First-principles data

- trigonal CsNaPH(11$\bar{2}$0) surface in P3m1, No. 156, film thickness 20.3 Å: HISS valence band maximum below the vacuum level 3.39 eV
- orthorhombic TlPS$_{3}$(110) surface in Immm, No. 71, film thickness 5.1 Å: optB88-vdW valence band maximum below the vacuum level 5.84 eV
- tetragonal cadmium diarsenide(001) surface in P4$_{1}$2$_{1}$2, No. 92, film thickness 15.4 Å: TASK valence band maximum below the vacuum level 4.61 eV
- BaSrZnP2 in Cmc21, (010) surface, 8.3 Å film: PBEsol valence band maximum below the vacuum level 2.34 eV
- orthorhombic ordered Ga$_{0.5}$Al$_{0.5}$Sb(110) surface in Pca2$_{1}$, No. 29, film thickness 10.6 Å: PBEsol valence band maximum below the vacuum level 4.33 eV
- orthorhombic K$_{2}$LiGaAs$_{2}$(110) surface in Cmce, No. 64, film thickness 9.6 Å: HSE06 valence band maximum below the vacuum level 3.58 eV
- LiZnCl$_{3}$, isolated sheet: r2SCAN valence band maximum below the vacuum level 8.20 eV
- PbSnS3 in Pnma, (010) surface, 7.8 Å film: HISS valence band maximum below the vacuum level 6.95 eV
- bismuth selenobromide, isolated sheet: HISS (remark: doubtful) valence band maximum below the vacuum level 7.00 eV
- orthorhombic ytterbium(II) bromide(010) surface in Pbca, No. 61, film thickness 13.5 Å: r2SCAN valence band maximum below the vacuum level 4.34 eV
- orthorhombic InAl$_{2}$Sb$_{3}$(010) surface in Imm2, No. 44, film thickness 6.7 Å: TPSS valence band maximum below the vacuum level 4.79 eV
- palladium selenite, neutral palladium-on-selenium antisite defect (Pd$_{\mathrm{Se}}$) in a sheet, supercell of 40 atoms: r2SCAN (remark: doubtful) valence band maximum below the vacuum level 5.37 eV
- WMo$_{2}$Se$_{3}$Te$_{3}$, neutral tellurium-on-selenium antisite defect (Te$_{\mathrm{Se}}$) (next to 3 Mo) in a sheet, supercell of 27 atoms: vdW-DF-C09 (remark: doubtful) valence band maximum below the vacuum level 5.02 eV
- MgBeSe2 in Cm, (010) surface, 5.8 Å film: r2SCAN+D3(BJ)-ATM valence band maximum below the vacuum level 6.17 eV
- monoclinic Rb$_{2}$MgZn$_{2}$Se$_{4}$(010) surface in C2/m, No. 12, film thickness 6.0 Å: r2SCAN valence band maximum below the vacuum level 3.77 eV
- tolovkite (IrSbS), (001) surface plane, film thickness 12.1 Å: r2SCAN+rVV10 valence band maximum below the vacuum level 5.14 eV
- CdSbP in C2, (100) surface, 8.8 Å film: LDA valence band maximum below the vacuum level 5.05 eV
- WMo$_{2}$S$_{5}$Te, neutral vacancy on the sulfur sublattice (V$_{\mathrm{S}}$) (site 2 of 5) in a sheet, supercell of 27 atoms: r2SCAN (remark: doubtful) valence band maximum below the vacuum level 5.06 eV
- monoclinic CuVO$_{3}$(010) surface in Cm, No. 8, film thickness 6.3 Å: PBEsol valence band maximum below the vacuum level 4.99 eV
- RbMgCrBr$_{6}$, (11$\bar{2}$0) thin film, around 10 Å in thickness: PBEsol valence band maximum below the vacuum level 6.17 eV
- monoclinic Na$_{2}$Li$_{2}$NpO$_{5}$(010) surface in Cm, No. 8, film thickness 4.5 Å: r2SCAN valence band maximum below the vacuum level 4.05 eV
- monoclinic BaZrWN$_{4}$(110) surface in P2$_{1}$/m, No. 11, film thickness 8.0 Å: r2SCAN+SOC (remark: doubtful: the cells may differ in a second way, such as a distortion that only some of them made, so their differences needn't come from the stated change) valence band maximum below the vacuum level 3.77 eV
- ordered GaTe$_{0.5}$S$_{0.5}$, substitutional zinc impurity at the gallium site (Zn$_{\mathrm{Ga}}$) (next to 1 Ga, 1 S and 2 Te) in a sheet, site fraction 1/16: HSE12s (remark: doubtful) valence band maximum below the vacuum level 5.93 eV
- NiAs-type barium oxide(11$\bar{2}$0) surface in P6$_{3}$/mmc, No. 194, film thickness 3.7 Å: PBEsol valence band maximum below the vacuum level 2.11 eV; vs observed: BaO (Fm-3m): ionisation energy 5 eV (photoemission threshold)